According to r2SCAN ΔSCF on r2SCAN+rVV10 geometries, a surface O atom (bonded to Zn, and to Sn of the adsorbate; accepting an H bond from O; 0.5 Å above the adsorbate-free surface's top heavy atom) beside the adsorbed product of the step O-Sn(NMe2)3* + H2O → O-Sn(NMe2)2(OH)* + HNMe2 (earlier: Sn(NMe2)4 binds at O-H and loses NMe2 as HNMe2) on hydroxylated wurtzite ZnO(0001), with 5.6 bridging OH per nm² (coverage 0.92 per nm²) (remark: its lab check passed, but had no case like this; the slab has an unscreened polarization field; the product may have lower forms) has a final-state (screening) part of the O 1s shift (relative to the substrate's own line) of 0.07 eV.